First-principles data

According to HSE06 on r2SCAN geometries, an O atom (bonded to 2 In and 2 Ga at 1.95 to 2.28 Å) in amorphous In-Ga mixed oxide with a molar In-to-Ga ratio of 1:1 (non-defective cell, melt-quench realization 5) (remark: such values missed their lab check; a learned potential made the glass) has a C_Q(¹⁷O) of 1.93 MHz.

At the r²SCAN level, an O atom (bonded to 1 In, 1 Ga and 2 Zn; 3.22 Å from the defect) at an O vacancy (charge 0; the missing O was bonded to 2 In and 1 Zn; nearest metals Zn at 1.3 Å, In at 2.1 Å, In at 2.2 Å, Ga at 2.9 Å and Ga at 3.0 Å) in amorphous In-Ga-Zn oxide (In:Ga:Zn = 2:1:3) (remark: such values missed their lab check; a learned potential made the glass) shows a C_Q(¹⁷O) of 2.04 MHz and a η_Q of 0.23.

At the r²SCAN level, an O atom (bonded to 1 Ga and 2 Zn at 1.81 to 1.93 Å) in amorphous Ga-Zn mixed oxide with a molar Ga-to-Zn ratio of 2:1 (non-defective cell, melt-quench realization 6) (remark: such values missed their lab check; a learned potential made the glass) shows a C_Q(¹⁷O) of 5.09 MHz and a η_Q of 0.47.

According to r²SCAN, an O atom (bonded to 1 In and 2 Ga; 2.97 Å from the defect) at an O vacancy (charge 0; the missing O was bonded to 1 In, 1 Ga and 1 Zn; nearest metals Ga at 1.7 Å, Zn at 1.7 Å, In at 2.9 Å, Ga at 3.1 Å and Ga at 3.2 Å) in amorphous 1:2:1 indium-gallium-zinc oxide (remark: such values missed their lab check; a learned potential made the glass; includes a lasting rearrangement of the glass) has a C_Q(¹⁷O) of 6.02 MHz and a η_Q of 0.09.

According to HSE06 on r2SCAN geometries, an O atom (bonded to 1 In and 2 Ga; to 1 In and 3 Ga without the defect; 2.76 Å from the defect) at interstitial H (charge +1; as a hydroxyl; nearest metals Ga at 2.3 Å, Ga at 2.5 Å, Ga at 2.5 Å, Ga at 2.9 Å and Zn at 3.0 Å) in amorphous 2:3:1 indium-gallium-zinc oxide (remark: such values missed their lab check; a learned potential made the glass; includes a lasting rearrangement of the glass) has a C_Q(¹⁷O) of 6.16 MHz.

According to r²SCAN, an O atom (bonded to 1 In, 2 Ga and 1 Zn; 2.73 Å from the defect) at an O vacancy holding one H (charge +1; as H on metal; the missing O was bonded to 2 In, 1 Ga and 1 Zn; nearest metals Ga at 1.7 Å, In at 2.2 Å, In at 2.3 Å, Zn at 2.7 Å and Ga at 3.2 Å) in amorphous 3:1:1 indium-gallium-zinc oxide (remark: such values missed their lab check; a learned potential made the glass; includes a lasting rearrangement of the glass) has a C_Q(¹⁷O) of -3.95 MHz and a η_Q of 0.59.

At the r²SCAN level, an O atom (bonded to 2 Ga and 1 Zn; 2.83 Å from the defect) at interstitial H (charge -1; as H on metal; nearest metals Ga at 1.7 Å, Zn at 1.7 Å, Zn at 2.7 Å, Ga at 3.3 Å and Ga at 3.3 Å) in amorphous-phase InGaZnO4 (remark: such values missed their lab check; a learned potential made the glass; usually not the lowest form at this charge; includes a lasting rearrangement of the glass) shows a C_Q(¹⁷O) of 5.97 MHz and a η_Q of 0.18.

According to LAK on r2SCAN geometries, an O atom (bonded to 3 Ga; 3.94 Å from the defect) at an O vacancy (charge +2; the missing O was bonded to 3 Ga; nearest metals Ga at 2.0 Å, Ga at 2.1 Å, Ga at 2.2 Å, In at 3.2 Å and Ga at 3.7 Å) in amorphous In-Ga mixed oxide with a molar In-to-Ga ratio of 1:2 (remark: such values missed their lab check; a learned potential made the glass; includes a lasting rearrangement of the glass) has a C_Q(¹⁷O) of 4.83 MHz.

According to HSE06 on r2SCAN geometries, an O atom (bonded to 1 In and 2 Zn; 2.74 Å from the defect) at an O vacancy (charge +2; the missing O was bonded to 4 Zn; nearest metals Zn at 2.1 Å, Zn at 2.6 Å, Zn at 2.8 Å, Zn at 2.9 Å and Ga at 3.5 Å) in amorphous 1:3:6 indium-gallium-zinc oxide (remark: such values missed their lab check; a learned potential made the glass) has a C_Q(¹⁷O) of 4.60 MHz.

According to LAK on r2SCAN geometries, an O atom (bonded to 1 In and 2 Ga; 2.99 Å from the defect) at interstitial H (charge -1; as H on metal; nearest metals Ga at 1.7 Å, In at 1.8 Å, Ga at 2.3 Å, In at 2.8 Å and Ga at 3.6 Å) in amorphous In-Ga mixed oxide with a molar In-to-Ga ratio of 1:5 (remark: such values missed their lab check; a learned potential made the glass; usually not the lowest form at this charge) has a C_Q(¹⁷O) of 4.65 MHz.

At the HSE06 on r2SCAN geometries level, an O atom (bonded to 4 In; 3.70 Å from the defect) at interstitial H (charge +1; as a hydroxyl; nearest metals In at 2.8 Å, In at 2.9 Å, In at 2.9 Å, In at 3.0 Å and In at 3.0 Å) in amorphous 10:1:1 indium-gallium-zinc oxide (remark: such values missed their lab check; a learned potential made the glass; includes a lasting rearrangement of the glass) shows a C_Q(¹⁷O) of -1.49 MHz.

At the HSE06 on r2SCAN geometries level, an O atom (bonded to 4 Zn; 2.99 Å from the defect) at an O vacancy holding one H (charge -1; as H on metal; the missing O was bonded to 1 In and 2 Zn; nearest metals Zn at 1.9 Å, Zn at 2.0 Å, In at 2.4 Å, In at 2.7 Å and Zn at 2.8 Å) in amorphous 5:1:6 indium-gallium-zinc oxide (remark: such values missed their lab check; a learned potential made the glass; metals trap two of the electrons, and in HSE06 such forms are almost never as stable as charge +1) shows a C_Q(¹⁷O) of -1.57 MHz.

At the r²SCAN level, an O atom (bonded to 1 In and 3 Zn at 1.94 to 2.24 Å) (the lower in coupling of 2 such) in amorphous In-Zn mixed oxide with a molar In-to-Zn ratio of 1:5 (non-defective cell, melt-quench realization 5) (remark: such values missed their lab check; a learned potential made the glass) shows a C_Q(¹⁷O) of -1.92 MHz and a η_Q of 0.46.

According to r²SCAN, an O atom (bonded to 3 In and 1 Zn; 2.84 Å from the defect) at interstitial H (charge -1; as H on metal; nearest metals In at 1.9 Å, In at 2.0 Å, Zn at 2.9 Å, In at 3.1 Å and In at 3.1 Å) in amorphous In-Zn mixed oxide with a molar In-to-Zn ratio of 2:1 (remark: such values missed their lab check; a learned potential made the glass; usually not the lowest form at this charge) has a C_Q(¹⁷O) of -3.24 MHz and a η_Q of 0.75.

At the HSE06 on r2SCAN geometries level, an O atom (bonded to 3 In; 3.59 Å from the defect) at two interstitial H from a split H2 (charge 0; as one H on metal and a hydroxyl; the metals nearest to either H are In at 1.7 Å, Zn at 2.5 Å, Ga at 2.6 Å, In at 2.6 Å and Ga at 3.0 Å) in amorphous In-Ga-Zn oxide (In:Ga:Zn = 2:1:1) (remark: such values missed their lab check; a learned potential made the glass; the structure isn't a minimum in HSE06) shows a C_Q(¹⁷O) of 5.04 MHz.

At the r²SCAN level, an O atom (bonded to 1 In, 2 Ga and 1 Zn; to 2 Ga and 1 Zn without the defect; 2.54 Å from the defect) at an O vacancy (charge 0; the missing O was bonded to 1 In and 2 Ga; nearest metals Ga at 1.3 Å, In at 1.9 Å, Ga at 2.0 Å, Zn at 3.3 Å and Ga at 3.4 Å) in amorphous 1:4:1 indium-gallium-zinc oxide (remark: such values missed their lab check; a learned potential made the glass) shows a C_Q(¹⁷O) of -3.54 MHz and a η_Q of 0.78.

At the r²SCAN level, an O atom (bonded to 3 Ga; 3.43 Å from the defect) at an O vacancy (charge +2; the missing O was bonded to 3 Ga; nearest metals Ga at 1.7 Å, Ga at 2.0 Å, Ga at 2.8 Å, Ga at 3.3 Å and Ga at 3.3 Å) in amorphous-phase Ga2O3 (remark: such values missed their lab check; a learned potential made the glass; includes a lasting rearrangement of the glass) shows a C_Q(¹⁷O) of 5.57 MHz and a η_Q of 0.29.

At the r²SCAN level, an O atom (bonded to 1 Ga and 2 Zn; 3.74 Å from the defect) at an O vacancy (charge +2; the missing O was bonded to 1 Ga and 3 Zn; nearest metals Zn at 2.3 Å, Zn at 2.4 Å, Zn at 2.7 Å, Ga at 3.0 Å and Ga at 3.5 Å) in amorphous Ga-Zn mixed oxide with a molar Ga-to-Zn ratio of 1:2 (remark: such values missed their lab check; a learned potential made the glass) shows a C_Q(¹⁷O) of -5.43 MHz and a η_Q of 0.65.

According to LAK on r2SCAN geometries, an O atom (bonded to 2 Ga; 3.14 Å from the defect) at an O vacancy holding one H (charge -1; as H on metal; the missing O was bonded to 3 Ga; nearest metals Ga at 1.6 Å, Ga at 1.7 Å, Ga at 2.1 Å, Ga at 3.2 Å and Ga at 3.6 Å) in amorphous Ga-Zn mixed oxide with a molar Ga-to-Zn ratio of 5:1 (remark: such values missed their lab check; a learned potential made the glass; metals trap two of the electrons) has a C_Q(¹⁷O) of 5.25 MHz.

At the r²SCAN level, an O atom (bonded to 1 In, 1 Ga and 2 Zn; 3.38 Å from the defect) at an O vacancy (charge +2; the missing O was bonded to 2 In and 1 Ga; nearest metals Ga at 2.0 Å, In at 2.4 Å, In at 2.4 Å, Zn at 3.1 Å and Ga at 3.3 Å) in amorphous In-Ga-Zn oxide (In:Ga:Zn = 2:1:2) (remark: such values missed their lab check; a learned potential made the glass) shows a C_Q(¹⁷O) of 2.97 MHz and a η_Q of 0.64.

According to HSE06 on r2SCAN geometries, an O atom (bonded to 3 In; 3.75 Å from the defect) at interstitial H (charge -1; as a hydroxyl; nearest metals Ga at 2.4 Å, In at 2.5 Å, In at 2.7 Å, In at 2.9 Å and In at 3.0 Å) in amorphous In-Ga mixed oxide with a molar In-to-Ga ratio of 2:1 (remark: such values missed their lab check; a learned potential made the glass; the structure isn't a minimum in HSE06; it may ionize in a larger cell; metals trap two of the electrons, and in HSE06 such forms are almost never as stable as charge +1) has a C_Q(¹⁷O) of 5.85 MHz.

According to r²SCAN, an O atom (of a hydroxyl; neighbours Zn at 2.17 Å (which has 5 O), In at 2.19 Å (5 O), In at 2.34 Å (6 O); H at 0.969 Å; 0.97 Å from the defect) at interstitial H (charge +1; as a hydroxyl; nearest metals Zn at 2.5 Å, In at 2.6 Å, In at 2.6 Å, In at 3.0 Å and Zn at 3.2 Å) in amorphous In-Zn mixed oxide with a molar In-to-Zn ratio of 5:1 (remark: such values missed their lab check; a learned potential made the glass) has a C_Q(¹⁷O) of -6.23 MHz and a η_Q of 0.29.

According to r²SCAN, an O atom (bonded to 1 In and 2 Ga; 2.98 Å from the defect) at an O vacancy with one H 3.9 Å away (charge -1; as H on metal; the missing O was bonded to 1 Ga and 3 Zn; the metals nearest to the vacant site are Ga at 1.6 Å, Zn at 1.6 Å, Ga at 2.0 Å, Ga at 3.2 Å and Ga at 3.3 Å) in amorphous In-Ga-Zn oxide (In:Ga:Zn = 1:3:2) (remark: such values missed their lab check; a learned potential made the glass; it may ionize in a larger cell; metals trap two of the electrons, and in HSE06 such forms are almost never as stable as charge +1) has a C_Q(¹⁷O) of 5.04 MHz and a η_Q of 0.73.

At the LAK on r2SCAN geometries level, an O atom (bonded to 3 In; 3.87 Å from the defect) at interstitial H (charge -1; as H on metal; nearest metals Zn at 1.7 Å, Zn at 1.8 Å, Ga at 3.1 Å, Zn at 3.1 Å and Ga at 3.2 Å) in amorphous 3:2:1 indium-gallium-zinc oxide (remark: such values missed their lab check; a learned potential made the glass; usually not the lowest form at this charge) shows a C_Q(¹⁷O) of 5.27 MHz.

According to r²SCAN, an O atom (bonded to 2 Ga and 2 Zn; 3.56 Å from the defect) at an O vacancy holding two H (charge +2; as one H on metal and a hydroxyl; the missing O was bonded to 2 Ga and 1 Zn; nearest metals Ga at 1.7 Å, Ga at 1.9 Å, Zn at 2.3 Å, Zn at 2.7 Å and Ga at 3.4 Å) in amorphous Ga-Zn oxide (Ga:Zn = 1:1) (remark: such values missed their lab check; a learned potential made the glass) has a C_Q(¹⁷O) of 2.02 MHz and a η_Q of 0.54.

According to LAK on r2SCAN geometries, an O atom (bonded to 3 In; 3.63 Å from the defect) at interstitial H (charge +1; as a hydroxyl; nearest metals In at 2.6 Å, In at 2.7 Å, In at 2.8 Å, In at 2.9 Å and In at 2.9 Å) in amorphous-phase In2O3 (remark: such values missed their lab check; a learned potential made the glass) has a C_Q(¹⁷O) of 5.51 MHz.

According to r²SCAN, an O atom (bonded to 2 In and 2 Zn; to 2 In and 3 Zn without the defect; 3.20 Å from the defect) at an O vacancy holding one H (charge +1; as H on metal; the missing O was bonded to 2 In and 2 Zn; nearest metals Zn at 1.9 Å, In at 2.0 Å, Zn at 2.3 Å, In at 2.4 Å and Zn at 3.3 Å) in amorphous In-Zn mixed oxide with a molar In-to-Zn ratio of 1:2 (remark: such values missed their lab check; a learned potential made the glass) has a C_Q(¹⁷O) of 2.85 MHz and a η_Q of 0.56.

At the HSE06 on r2SCAN geometries level, an O atom (neighbours Ga at 1.81 Å (which has 4 O), Zn at 1.95 Å (4 O), Zn at 1.95 Å (4 O); 3.22 Å from the defect) at an O vacancy (charge 0; the missing O was bonded to 1 Ga and 3 Zn; nearest metals Zn at 1.4 Å, Zn at 1.8 Å, Zn at 1.9 Å, Ga at 3.0 Å and Zn at 3.4 Å) in amorphous Ga-Zn mixed oxide with a molar Ga-to-Zn ratio of 1:5 (remark: such values missed their lab check; a learned potential made the glass; includes a lasting rearrangement of the glass; the sign means little, as η is near 1) shows a C_Q(¹⁷O) of 5.60 MHz and a η_Q of 0.96.

According to r²SCAN, an O atom (bonded to 1 In and 2 Ga; 2.94 Å from the defect) at an O vacancy holding two H (charge +2; as one H on metal and a hydroxyl; the missing O was bonded to 1 Ga and 2 Zn; nearest metals Ga at 1.9 Å, Zn at 2.0 Å, Zn at 2.5 Å, Ga at 3.3 Å and Zn at 3.4 Å) in amorphous 1:1:2 indium-gallium-zinc oxide (remark: such values missed their lab check; a learned potential made the glass) has a C_Q(¹⁷O) of 6.14 MHz and a η_Q of 0.06.

At the r²SCAN level, an O atom (bonded to 1 In, 1 Ga and 1 Zn; 3.03 Å from the defect) at an O vacancy holding two H (charge +2; as one H on metal and a hydroxyl; the missing O was bonded to 1 In, 1 Ga and 2 Zn; nearest metals Ga at 1.9 Å, Zn at 2.0 Å, In at 2.6 Å, Ga at 3.3 Å and Zn at 3.5 Å) in amorphous 1:1:4 indium-gallium-zinc oxide (remark: such values missed their lab check; a learned potential made the glass; the structure isn't a minimum in HSE06; the sign means little, as η is near 1) shows a C_Q(¹⁷O) of -4.53 MHz and a η_Q of 0.98.

At the HSE06 on r2SCAN geometries level, an O atom (bonded to 2 In and 2 Zn; 2.65 Å from the defect) at an O vacancy holding one H (charge +1; as H on metal; the missing O was bonded to 1 In and 3 Zn; nearest metals Zn at 1.7 Å, Zn at 2.2 Å, In at 2.2 Å, Zn at 2.5 Å and Zn at 3.2 Å) in amorphous In-Zn mixed oxide with a molar In-to-Zn ratio of 1:3 (remark: such values missed their lab check; a learned potential made the glass) shows a C_Q(¹⁷O) of 1.58 MHz.